First-principles data

amorphous ternary oxide containing indium and zinc in a mole ratio of 2 to 1, In atom (bonded to 6 O; 2.83 Å from the defect) at an O vacancy holding two H (charge +2; as one H on metal and a hydroxyl; the missing O was bonded to 4 In; nearest metals In at 2.1 Å, In at 2.3 Å, In at 2.3 Å, In at 2.7 Å and Zn at 3.7 Å) by HSE06 on r²SCAN geometries (remark: such values missed their lab check, which had only other elements; a learned potential made the glass) => ¹¹⁵In quadrupolar coupling constant C_Q -219 MHz
amorphous ternary oxide containing indium and zinc in a mole ratio of 5 to 1, In atom (bonded to 5 O at 2.07 to 2.16 Å), non-defective cell, melt-quench realization 3 by r²SCAN with semicore states (remark: such values missed their lab check, which had only other elements; a learned potential made the glass) => ¹¹⁵In quadrupolar coupling constant C_Q 275 MHz
amorphous phase of In-Ga-Zn-O with 3:2:1 cation stoichiometry, In atom (bonded to 5 O; to 6 O without the defect; 2.69 Å from the defect) at an O vacancy holding two H (charge +2; as one H on metal and a hydroxyl; the missing O was bonded to 2 In, 1 Ga and 1 Zn; nearest metals Zn at 1.8 Å, Ga at 1.9 Å, In at 2.8 Å, In at 2.8 Å and In at 3.2 Å) by r2SCAN (remark: such values missed their lab check, which had only other elements; a learned potential made the glass; the sign means little, as η is near 1) => ¹¹⁵In quadrupolar coupling constant C_Q -151 MHz, EFG tensor asymmetry 0.92
amorphous phase of In-Ga-Zn-O with 4:1:1 cation stoichiometry, In atom (bonded to 6 O at 2.06 to 2.39 Å), non-defective cell, melt-quench realization 7 by LAK on r²SCAN geometries (remark: such values missed their lab check, which had only other elements; a learned potential made the glass; the sign means little, as η is near 1) => ¹¹⁵In quadrupolar coupling constant C_Q 137 MHz
amorphous ternary oxide containing indium and zinc in a mole ratio of 1 to 1, In atom (bonded to 6 O; 3.57 Å from the defect) at an O vacancy (charge 0; the missing O was bonded to 2 In and 2 Zn; nearest metals In at 1.4 Å, Zn at 1.7 Å, In at 2.6 Å, Zn at 2.7 Å and Zn at 3.0 Å) by r2SCAN (remark: such values missed their lab check, which had only other elements; a learned potential made the glass; it may ionize in a larger cell) => ¹¹⁵In quadrupolar coupling constant C_Q -182 MHz, EFG tensor asymmetry 0.80
amorphous phase of In-Ga-Zn-O with 3:1:1 cation stoichiometry, In atom (neighbours O at 2.00, 2.03, 2.05 and 2.12 Å; nearest metal Ga at 3.13 Å; 2.39 Å from the defect) at an O vacancy (charge +2; the missing O was bonded to 3 In and 1 Zn; nearest metals Zn at 2.1 Å, In at 2.3 Å, In at 2.4 Å, In at 2.6 Å and Ga at 3.8 Å) by HSE06 on r²SCAN geometries (remark: such values missed their lab check, which had only other elements; a learned potential made the glass) => ¹¹⁵In quadrupolar coupling constant C_Q 206 MHz, EFG tensor asymmetry 0.89
amorphous In-Zn oxide (In:Zn = 1:2), In atom (with a share of the trapped electrons; neighbours O at 2.06, 2.07, 2.23 and 2.27 Å; nearest metal In at 2.66 Å; 2.91 Å from the defect) at interstitial H (charge -1; as a hydroxyl; nearest metals Zn at 2.4 Å, Zn at 2.5 Å, In at 2.9 Å, Zn at 3.0 Å and In at 3.1 Å) by r2SCAN (remark: such values missed their lab check, which had only other elements; a learned potential made the glass; it may ionize in a larger cell; metals trap two of the electrons, and in HSE06 such forms are almost never as stable as charge +1; includes a lasting rearrangement of the glass; the sign means little, as η is near 1) => ¹¹⁵In quadrupolar coupling constant C_Q -322 MHz, EFG tensor asymmetry 0.95
amorphous phase of In-Ga-Zn-O with 2:3:1 cation stoichiometry, In atom (bonded to 6 O; to 5 O without the defect; 2.84 Å from the defect) at an O vacancy (charge +2; the missing O was bonded to 4 In; nearest metals In at 2.2 Å, In at 2.4 Å, In at 2.6 Å, Ga at 2.7 Å and In at 2.8 Å) by r2SCAN (remark: such values missed their lab check, which had only other elements; a learned potential made the glass) => ¹¹⁵In quadrupolar coupling constant C_Q 363 MHz, EFG tensor asymmetry 0.71
amorphous In-Ga-Zn oxide (In:Ga:Zn = 2:1:3), In atom (bonded to 5 O at 2.07 to 2.24 Å), defect-free, quenched sample 4 by r²SCAN with semicore states (remark: such values missed their lab check, which had only other elements; a learned potential made the glass) => ¹¹⁵In quadrupolar coupling constant C_Q 273 MHz
amorphous phase of In-Ga-Zn-O with 2:1:1 cation stoichiometry, In atom (bonded to 6 O at 2.11 to 2.29 Å), non-defective cell, melt-quench realization 8 by LAK on r²SCAN geometries (remark: such values missed their lab check, which had only other elements; a learned potential made the glass) => ¹¹⁵In quadrupolar coupling constant C_Q 237 MHz
amorphous phase of In-Ga-Zn-O with 1:4:1 cation stoichiometry, In atom (bonded to 6 O; 3.97 Å from the defect) at an O vacancy (charge 0; the missing O was bonded to 3 Ga; nearest metals Ga at 1.2 Å, Ga at 1.7 Å, Ga at 3.0 Å, Zn at 3.1 Å and Ga at 3.5 Å) by HSE06 on r²SCAN geometries (remark: such values missed their lab check, which had only other elements; a learned potential made the glass) => ¹¹⁵In quadrupolar coupling constant C_Q -171 MHz
amorphous phase of In-Ga-Zn-O with 5:1:3 cation stoichiometry, In atom (bonded to 6 O at 2.14 to 2.46 Å), non-defective cell, melt-quench realization 5 by LAK on r²SCAN geometries (remark: such values missed their lab check, which had only other elements; a learned potential made the glass) => ¹¹⁵In quadrupolar coupling constant C_Q 143 MHz